Calculated properties

Calculations on a neutral vacancy on the I sublattice (site 2 of 2) in Na2TlBiI6 in R3 (30-atom supercell, referenced to the pure elements) with PBEsol (remark: doubtful: it includes the strain energy of another functional's geometry) yield a defect formation enthalpy ΔHf of 2.0 eV. Calculations on neutral antisite Nb on the Ge sublattice in C40 NbGe2 (Ge-rich limit, 27-atom supercell) with r²SCAN+D3(BJ)-ATM yield a defect formation enthalpy ΔHf of 2.4 eV. With SevenNet-l3i5 (machine-learned potential), we obtain for a neutral vacancy on the Ta sublattice (15-fold site) in Ta4Cr3 in P6/mmm (Cr-rich limit, 28-atom supercell) a defect formation enthalpy ΔHf of 3.2 eV. Calculations on neutral antisite Y on the Ru sublattice in KYRuH6 in F-43m (72-atom supercell, referenced to the pure elements) with r²SCAN+D3(BJ)-ATM (remark: doubtful: it includes the strain energy of another functional's geometry) yield a defect formation enthalpy ΔHf of 2.5 eV. Calculations on a neutral vacancy on the Ni sublattice (site 2 of 3) in VNi5 in Cmmm (Ni-rich limit, 36-atom supercell) with r²SCAN yield a defect formation enthalpy ΔHf of 1.7 eV. Calculations on a neutral I vacancy (next to 3 Sr) in a sheet of Sr2CaI6 (45-atom cell, from the pure elements) with HSE06 yield a defect formation enthalpy ΔHf of 3.7 eV. With MACE-MPA-0+D3(BJ) (machine-learned potential), we obtain for a neutral Te-on-Mo antisite (next to 4 S and 2 Te) in Mo4S4SeTe3 in Cm (24-atom cell, from the pure elements) a defect formation enthalpy ΔHf of 4.0 eV. With PET-OMat-S (machine-learned potential), we obtain for a neutral vacancy on the N sublattice (next to 2 Hf and 4 Zr) in HfZrCN in P4mm (48-atom supercell, referenced to the pure elements) a defect formation enthalpy ΔHf of 3.6 eV. Calculations on neutral F at an interstitial site in RbSbTe2 in R3m (28-atom supercell, referenced to the pure elements) with HSE06 (remark: doubtful: it includes the strain energy of another functional's geometry) yield a defect formation enthalpy ΔHf of -2.6 eV. With HSE06, we obtain for a neutral vacancy on the N sublattice (site 4 of 5) in Ga3Al3N5P in Cm (36-atom supercell, referenced to the pure elements) (remark: doubtful: it includes the strain energy of another functional's geometry) a defect formation enthalpy ΔHf of 4.9 eV. With r²SCAN-L, we obtain for neutral interstitial C in Hf6NbC7 in R-3m (42-atom supercell, referenced to the pure elements) (remark: doubtful: it includes the strain energy of another functional's geometry) a defect formation enthalpy ΔHf of 3.9 eV. With PBEsol, we obtain for a neutral vacancy on the Co sublattice (next to 4 Co, 4 Ni and 4 Ru) in RuCo4Ni2 in I4mm (35-atom supercell, referenced to the pure elements) a defect formation enthalpy ΔHf of 1.9 eV. Calculations on a neutral N vacancy (next to 4 Hf and 2 Mg) in MgHf3N4 in Pm-3m (32-atom cell, from the pure elements) with OFR2 yield a defect formation enthalpy ΔHf of 4.4 eV. Calculations on a neutral vacancy on the C sublattice (site 2 of 2) in Nb2CN in P3m1 (32-atom supercell, referenced to the pure elements) with mBEEF (remark: doubtful: it includes the strain energy of another functional's geometry) yield a defect formation enthalpy ΔHf of 1.0 eV. Calculations on neutral H at an interstitial site in Hf3PtSe8 in C2/m (36-atom supercell, referenced to the pure elements) with HSE06+D3(BJ) (remark: doubtful: it includes the strain energy of another functional's geometry) yield a defect formation enthalpy ΔHf of 0.9 eV. With MS2, we obtain for neutral antisite Al on the In sublattice in InAl2BN4 in P-42m (32-atom supercell, referenced to the pure elements) (remark: doubtful: it includes the strain energy of another functional's geometry) a defect formation enthalpy ΔHf of -4.0 eV. Calculations on a neutral vacancy on the Al sublattice (next to 10 Al and 2 Mn) in MnAl5 in P-62m (Mn-rich limit, 36-atom supercell) with r²SCAN (remark: doubtful: the cells may be in different spin or electronic states, so their differences needn't come from the stated change) yield a defect formation enthalpy ΔHf of 0.0 eV. With SCAN, we obtain for neutral antisite Mg on the Ni sublattice in Mg5Ni in P-62m (Ni-rich limit, 36-atom supercell) (remark: doubtful: it includes the strain energy of another functional's geometry) a defect formation enthalpy ΔHf of 0.1 eV. With r²SCAN+rVV10, we obtain for a neutral N interstitial in Ta4W3Ru in Pmmm (32-atom cell, from the pure elements) a defect formation enthalpy ΔHf of -0.8 eV. With TM, we obtain for neutral antisite Au on the Sb sublattice in Cs4Au2AsSb in Amm2 (32-atom supercell, referenced to the pure elements) (remark: doubtful: it includes the strain energy of another functional's geometry) a defect formation enthalpy ΔHf of 2.2 eV. With MACE-MPA-0 (machine-learned potential), we obtain for neutral antisite Y on the Sc sublattice (site 2 of 2) in YScN2 in P2/m (24-atom supercell, referenced to the pure elements) a defect formation enthalpy ΔHf of 0.6 eV. Calculations on a neutral Sn-on-Pt antisite (site 2 of 3) in Ca2MgPt4Sn3 in P-4m2 (30-atom cell, from the pure elements) with r²SCAN yield a defect formation enthalpy ΔHf of 1.4 eV. Calculations on neutral antisite Cu on the Zr sublattice in ZrCu4Zn in F-43m (24-atom supercell, referenced to the pure elements) with HSE06 (remark: doubtful: it includes the strain energy of another functional's geometry) yield a defect formation enthalpy ΔHf of 1.5 eV. Calculations on a neutral vacancy on the Te sublattice (site 5 of 6) in HgZnTe2 in P1 (24-atom supercell, referenced to the pure elements) with vdW-DF-cx (remark: doubtful: it includes the strain energy of another functional's geometry) yield a defect formation enthalpy ΔHf of 1.8 eV.